Relaxed structures from a DFT study of the aqueous equilibrium [Ta(C4H3O6)(OH)3]⁻ + H2O ⇌ [Ta(C4H3O6)(OH)4]²⁻ + H⁺; ligand, in any protonation state: L-tartrate

They can include metastable forms and fragments. Learned potentials proposed many of the starting structures.

A dissolved species (4 C, 5 H, 9 O and 1 Ta atoms, charge -2, singlet), relaxed in B3LYP-D4 in a continuum of water:
19
pbc="F F F"
Ta 1.791 -0.335 -0.57
O 0.011 -0.647 -1.778
C -0.992 0.152 -1.591
O -2.079 0.059 -2.168
C -0.706 1.229 -0.531
O 0.68 1.351 -0.402
C -1.319 0.844 0.841
O -2.723 0.998 0.835
C -0.931 -0.572 1.306
O 0.254 -0.975 1.066
O -1.8 -1.23 1.909
H -1.169 2.179 -0.846
H -0.86 1.54 1.569
O 2.937 0.154 -1.843
O 1.953 -2.316 -0.662
O 2.934 0.053 0.993
H -3.073 0.236 1.334
H 2.534 -0.052 1.869
H 2.559 -2.668 -1.33

A dissolved species (4 C, 7 H, 10 O and 1 Ta atoms, charge -2, singlet), relaxed in B3LYP-D4 in a continuum of water:
22
pbc="F F F"
Ta 1.573 -0.837 -0.583
O 1.568 0.539 1.103
C 0.449 0.791 1.696
O 0.31 1.584 2.632
C -0.742 -0.006 1.132
O -0.266 -0.889 0.156
C -1.827 0.927 0.576
O -1.318 1.729 -0.483
C -3.056 0.13 0.074
O -3.626 -0.639 0.885
O -3.389 0.345 -1.124
H -1.19 -0.562 1.974
H -2.17 1.572 1.404
O 2.343 -2.194 0.62
O 1.204 -2.171 -1.957
O 3.436 -0.257 -0.946
O 1.077 0.742 -1.685
H -1.959 1.578 -1.212
H 3.585 0.629 -1.305
H 3.148 -2.167 1.154
H 0.233 1.155 -1.406
H 0.616 -1.996 -2.706

A dissolved species (4 C, 9 H, 11 O and 1 Ta atoms, charge -2, singlet), relaxed in B3LYP-D4 in a continuum of water:
25
pbc="F F F"
Ta -1.182 -0.057 1.169
O 0.009 2.278 -1.485
C 0.776 1.407 -1.997
O 1.642 1.642 -2.87
C 0.619 -0.074 -1.561
O -0.278 -0.242 -0.512
C 1.972 -0.713 -1.189
O 2.593 -0.011 -0.126
C 1.733 -2.19 -0.798
O 1.834 -2.461 0.437
O 1.437 -2.994 -1.709
H 0.241 -0.604 -2.455
H 2.625 -0.685 -2.074
O -0.382 -1.663 1.896
O -2.268 0.379 2.791
O -2.883 -0.781 0.483
O 0.148 1.227 1.876
O -1.902 1.878 0.19
H 2.478 -0.582 0.658
H 0.41 -2.02 1.426
H -1.876 0.927 3.486
H -3.745 -0.533 0.846
H -0.096 2.047 2.327
H -1.176 2.057 -0.507
H -2.73 1.768 -0.303

A dissolved species (4 C, 5 H, 9 O and 1 Ta atoms, charge -2, singlet), relaxed in B3LYP-D4 in a continuum of water:
19
pbc="F F F"
Ta 0.922 -0.723 -0.846
O -1.265 -0.786 -1.316
C -1.934 0.103 -0.659
O -3.168 0.202 -0.65
C -1.017 1.013 0.178
O 0.189 1.137 -0.536
C -0.643 0.225 1.471
O 0.206 -0.8 1.015
C 0.011 1.161 2.518
O -0.759 2.027 3.02
O 1.227 1.006 2.795
H -1.493 1.981 0.389
H -1.549 -0.198 1.938
O 2.775 -0.597 -0.275
O 0.794 -2.642 -1.139
O 1.251 -0.179 -2.694
H 3.51 -0.428 -0.884
H -0.026 -3.151 -1.22
H 0.967 0.65 -3.104

A dissolved species (4 C, 7 H, 10 O and 1 Ta atoms, charge -2, singlet), relaxed in B3LYP-D4 in a continuum of water:
22
pbc="F F F"
Ta 0.921 1.083 1.039
O -1.088 1.531 0.364
C -1.863 0.563 -0.006
O -3.034 0.701 -0.369
C -1.188 -0.816 0.054
O 0.119 -0.644 0.53
C -1.208 -1.502 -1.321
O -0.631 -0.67 -2.311
C -0.459 -2.855 -1.255
O 0.566 -2.948 -1.984
O -0.92 -3.739 -0.492
H -1.772 -1.442 0.752
H -2.262 -1.708 -1.576
O 1.046 3.045 1.383
O 0.353 1.002 2.921
O 2.653 0.312 1.57
O 1.621 1.476 -0.764
H 0.168 -1.156 -2.6
H 1.12 3.646 0.628
H 0.404 1.721 3.566
H 3.316 0.147 0.884
H 2.136 2.256 -1.013

A dissolved species (4 C, 5 H, 9 O and 1 Ta atoms, charge -2, singlet), relaxed in B3LYP-D4 in a continuum of water:
19
pbc="F F F"
Ta -1.414 0.004 -1.114
O 0.209 1.586 -0.722
C 1.356 1.121 -0.379
O 2.358 1.805 -0.117
C 1.388 -0.417 -0.276
O 0.362 -0.953 -1.062
C 1.175 -0.886 1.185
O 2.29 -0.584 1.994
C -0.117 -0.335 1.811
O -1.153 -0.224 1.063
O -0.099 -0.051 3.018
H 2.376 -0.782 -0.605
H 1.03 -1.982 1.122
O -1.253 0.538 -3.006
O -2.604 1.501 -0.562
O -2.518 -1.388 -1.249
H 1.932 -0.328 2.865
H -3.507 1.272 -0.298
H -1.809 0.103 -3.668

A dissolved species (4 C, 9 H, 11 O and 1 Ta atoms, charge -2, singlet), relaxed in B3LYP-D4 in a continuum of water:
25
pbc="F F F"
Ta 0.617 -1.377 0.23
O 1.23 0.055 -1.293
C 0.921 1.305 -1.186
O 1.211 2.167 -2.021
C 0.147 1.623 0.094
O 0.086 0.477 0.891
C -1.252 2.169 -0.238
O -1.994 1.234 -1.014
C -2.039 2.511 1.05
O -1.53 3.337 1.845
O -3.151 1.928 1.178
H 0.692 2.433 0.614
H -1.123 3.107 -0.806
O 1.448 -2.417 -1.706
O 2.574 -1.195 0.657
O 0.02 -1.641 2.119
O 0.594 -3.378 0.432
O -1.084 -1.467 -0.795
H -2.825 1.121 -0.501
H 2.086 -1.857 -2.179
H 1.905 -3.248 -1.495
H 2.914 -1.827 1.307
H -0.198 -0.787 2.524
H 0.234 -3.682 1.277
H -1.481 -0.592 -0.985

A dissolved species (4 C, 9 H, 11 O and 1 Ta atoms, charge -2, singlet), relaxed in B3LYP-D4 in a continuum of water:
25
pbc="F F F"
Ta -0.865 -2.007 0.229
O 2.008 0.504 1.583
C 1.889 0.92 0.403
O 2.355 0.361 -0.632
C 1.114 2.236 0.199
O 0.435 2.616 1.38
C 0.14 2.161 -0.988
O 0.862 2.042 -2.208
C -0.886 1.009 -0.898
O -0.72 0.16 0.047
O -1.779 0.94 -1.761
H 1.865 3.005 -0.064
H -0.426 3.104 -1.034
O -2.465 -1.768 1.404
O 0.192 -1.646 1.872
O -2.037 -1.803 -1.346
O -0.921 -3.952 0.244
O 0.807 -2.007 -0.814
H 0.724 1.975 2.059
H 1.528 1.338 -2.044
H -1.662 -4.451 0.617
H -2.338 -1.588 2.346
H -2.19 -0.893 -1.675
H 1.473 -1.289 -0.775
H 0.895 -0.965 1.858

A dissolved species with 12 outer waters (4 C, 29 H, 21 O and 1 Ta atoms, charge -2, singlet), relaxed in B3LYP-D4 in a continuum of water:
55
pbc="F F F"
Ta 0.976 0.26 -0.698
O -0.954 0.028 -1.659
C -1.852 0.923 -1.427
O -3.002 0.884 -1.888
C -1.369 2.04 -0.485
O 0.029 2.036 -0.525
C -1.815 1.807 0.985
O -3.168 2.142 1.201
C -1.533 0.376 1.465
O -0.441 -0.173 1.097
O -2.389 -0.168 2.187
H -1.78 3.007 -0.815
H -1.162 2.47 1.582
O 1.999 0.575 -2.136
O 0.99 -1.726 -0.705
O 2.332 0.607 0.678
H -3.551 1.414 1.727
H 2.183 0.493 1.653
H 1.724 -2.093 -1.235
O 0.558 -2.084 2.778
H 1.062 -2.725 2.255
H 0.119 -1.506 2.108
O 4.566 -0.981 0.181
H 4.574 -1.661 0.871
H 3.787 -0.415 0.396
O 2.033 0.17 3.336
H 2.895 -0.006 3.744
H 1.59 -0.711 3.268
O -2.816 -2.847 1.554
H -2.08 -3.1 0.945
H -2.604 -1.932 1.844
O -4.713 2.928 -1.045
H -4.194 2.245 -1.522
H -4.322 2.852 -0.152
O -4.97 -2.549 -0.073
H -5.393 -3.418 -0.14
H -4.195 -2.687 0.536
O 3.98 2.777 0.112
H 3.431 2.012 0.397
H 4.234 2.532 -0.807
O -3.977 -1.684 -2.544
H -4.324 -1.995 -1.677
H -3.611 -0.793 -2.357
O 1.628 4.294 -0.306
H 1 3.542 -0.384
H 2.493 3.85 -0.161
O 3.527 -1.852 -2.281
H 3.058 -1.015 -2.472
H 3.978 -1.65 -1.43
O 4.347 1.867 -2.511
H 3.495 1.365 -2.432
H 5.03 1.185 -2.586
O -0.862 -3.623 -0.214
H -0.184 -2.918 -0.386
H -0.36 -4.366 0.153

A dissolved species with 12 outer waters (4 C, 29 H, 21 O and 1 Ta atoms, charge -2, singlet), relaxed in B3LYP-D4 in a continuum of water:
55
pbc="F F F"
Ta 1.125 -0.693 -0.432
O -0.743 -1.167 -1.457
C -1.701 -0.317 -1.353
O -2.834 -0.477 -1.836
C -1.331 0.936 -0.547
O 0.066 1.04 -0.54
C -1.825 0.869 0.916
O -3.236 0.964 0.975
C -1.336 -0.367 1.691
O -0.281 -0.956 1.294
O -1.986 -0.708 2.698
H -1.795 1.816 -1.021
H -1.358 1.736 1.419
O 2.142 -0.539 -1.917
O 1.269 -2.655 -0.174
O 2.394 -0.046 0.904
H -3.515 0.615 1.839
H 2.16 -0.049 1.867
H 1.807 -3.102 -0.858
O -3.37 -2.927 -3.014
H -3.178 -2.052 -2.601
H -4.304 -2.877 -3.266
O 0.764 0.588 -4.119
H 0.717 1.471 -3.701
H 1.232 0.065 -3.432
O 0.006 2.099 3.942
H -0.872 1.738 3.749
H 0.619 1.342 3.8
O 3.608 1.792 -2.288
H 3.907 1.935 -1.361
H 3.146 0.924 -2.238
O -4.325 3.262 -0.088
H -5.189 3.437 0.314
H -3.968 2.484 0.401
O 0.06 -2.121 4.113
H 0.379 -2.787 3.457
H -0.729 -1.72 3.686
O 1.012 2.884 -2.365
H 1.969 2.656 -2.364
H 0.643 2.279 -1.68
O 4.18 1.959 0.441
H 5.059 1.63 0.682
H 3.562 1.212 0.647
O 1.003 -3.929 2.224
H 1.118 -3.476 1.35
H 1.885 -4.256 2.454
O 2.877 -3.144 -2.551
H 3.819 -3.273 -2.362
H 2.732 -2.173 -2.456
O -4.448 1.736 -2.476
H -3.884 0.977 -2.214
H -4.454 2.316 -1.684
O 1.739 -0.053 3.558
H 1.176 -0.837 3.804
H 2.488 -0.062 4.172

A dissolved species with 12 outer waters (4 C, 31 H, 22 O and 1 Ta atoms, charge -2, singlet), relaxed in B3LYP-D4 in a continuum of water:
58
pbc="F F F"
Ta 0.971 -0.502 -0.638
O 1.219 0.994 0.952
C 0.179 1.359 1.621
O 0.192 2.217 2.512
C -1.105 0.615 1.221
O -0.779 -0.338 0.251
C -2.192 1.573 0.707
O -1.73 2.309 -0.418
C -3.444 0.759 0.313
O -4.035 0.108 1.206
O -3.763 0.806 -0.909
H -1.494 0.126 2.131
H -2.463 2.262 1.523
O 1.714 -1.824 0.564
O 0.34 -1.745 -1.996
O 2.809 -0.073 -1.236
O 0.503 1.152 -1.762
H -2.366 2.076 -1.129
H 3.024 0.815 -1.573
H 2.588 -1.789 1.043
H -0.264 1.637 -1.39
H 0.023 -1.356 -2.847
O -0.448 -0.059 -4.04
H 0.186 0.017 -4.769
H -0.102 0.541 -3.334
O -3.703 0.495 3.922
H -3.769 0.374 2.945
H -3.068 1.236 4.038
O 4.14 -1.523 1.716
H 4.083 -0.545 1.858
H 4.622 -1.602 0.861
O -0.357 -3.579 1.391
H 0.397 -2.989 1.179
H -0.929 -3.511 0.598
O -4.026 -1.756 -1.948
H -3.95 -0.842 -1.59
H -3.232 -2.235 -1.618
O 2.639 2.753 -1.938
H 1.773 2.257 -1.916
H 2.798 2.965 -2.87
O 3.8 1.22 1.951
H 4.251 1.674 1.202
H 2.858 1.205 1.671
O -1.795 -3.226 -1.074
H -1.818 -4.072 -1.546
H -1.02 -2.742 -1.453
O -1.903 2.633 4.23
H -1.157 2.478 3.601
H -1.493 2.644 5.107
O 4.869 2.566 -0.26
H 4.092 2.643 -0.861
H 5.493 2 -0.74
O 5.074 -1.528 -0.91
H 4.265 -0.981 -1.09
H 5.82 -0.927 -1.057
O -6.215 -2.897 -0.752
H -5.428 -2.492 -1.198
H -6.674 -3.379 -1.455

A dissolved species with 12 outer waters (4 C, 31 H, 22 O and 1 Ta atoms, charge -2, singlet), relaxed in B3LYP-D4 in a continuum of water:
58
pbc="F F F"
Ta 1.252 -0.806 -0.921
O 1.446 0.117 1.091
C 0.367 0.342 1.749
O 0.312 0.994 2.804
C -0.892 -0.275 1.118
O -0.527 -0.909 -0.074
C -1.992 0.771 0.885
O -1.546 1.79 0.001
C -3.267 0.113 0.318
O -3.802 -0.809 0.989
O -3.679 0.57 -0.779
H -1.281 -1.008 1.845
H -2.255 1.207 1.863
O 1.747 -2.534 -0.045
O 0.779 -1.578 -2.629
O 3.079 -0.323 -1.207
O 0.79 1.102 -1.458
H -2.238 1.835 -0.691
H 3.596 0.521 -1.198
H 2.655 -2.865 -0.102
H -0.085 1.401 -1.136
H 1.107 -1.171 -3.48
O -5.892 -0.25 -2.143
H -5.099 0.07 -1.641
H -6.504 0.501 -2.15
O 2.126 3.249 -0.256
H 1.613 2.478 -0.594
H 2.111 3.175 0.725
O 0.789 -4.349 -2.804
H 0.785 -3.366 -2.742
H 1.068 -4.638 -1.923
O 2.284 3.008 2.556
H 3.057 2.415 2.441
H 1.559 2.374 2.75
O 4.293 2.081 -1.361
H 3.616 2.626 -0.878
H 5.152 2.3 -0.97
O 2.231 2.006 -3.551
H 3.108 2.073 -3.133
H 1.639 1.751 -2.797
O 4.006 0.869 1.851
H 4.424 1.102 1.007
H 3.115 0.539 1.591
O -3.337 -1.428 3.583
H -4.222 -1.466 3.974
H -3.487 -1.189 2.632
O 0.561 -3.129 2.362
H 0.989 -3.936 2.683
H 1.006 -2.938 1.5
O -1.77 0.626 4.659
H -1.075 0.766 3.981
H -2.333 -0.091 4.289
O -6.134 -1.993 0.089
H -6.255 -1.483 -0.739
H -5.303 -1.603 0.45
O 1.737 -0.361 -4.832
H 2.564 -0.78 -5.115
H 2.01 0.507 -4.435
